Simulation summary

At the HSE06-D3(BJ)//r2SCAN+rVV10 level, the reaction O-H* + Mo(PhEt)2 → O-Mo(PhEt)(PhEt·H)* (Mo(PhEt)2 = bis(ethylbenzene)molybdenum) at a full inhibitor layer of butylphosphonic acid (bound by BuPO3H2 + OH* → PC4H10O3* + H2O; 5.4 per nm²) on a-Al<sub>2</sub>O<sub>3</sub> (7.2 OH/nm²) (simulation cell cross-section 1.11 nm²) (remark: not checked against measurements; a surface atom is drawn up, over an unknown barrier; crowded by its periodic images; from a constrained structure, not a true saddle; one patch of a glass that a learned potential made; the reference layer relaxed to a lower form; the slab has a lower form) shows an activation barrier from the adsorbed state of 16.31 eV.